First-principles data

DFT-HSE06 gives the H–H complex (Hᵢ–Hᵢ) in MgO (charge -1, spin 1/2, about D2h symmetry, nucleus: Mg with 2 H at 1.76 Å and 4 O at 2.03 to 2.14 Å, 1.76 Å from the atom with the most spin, mean of 2 alike) (remark: this charge is never the stable one; the isotropic part lacks core polarization) a smallest-magnitude principal value of the ²⁵Mg hyperfine tensor of 5.83 MHz, a ²⁵Mg principal hyperfine coupling constant of intermediate magnitude of 7.36 MHz and a ²⁵Mg principal hyperfine coupling constant of largest magnitude of 7.75 MHz.